Simulation summary

According to SCAN, AgAuSn8 (C222) (remark: doubtful: it includes the strain energy of another functional's geometry) has an alloy formation enthalpy from the Ccce parent compounds AuSn4 and AgSn4 of 1.644 meV per atom.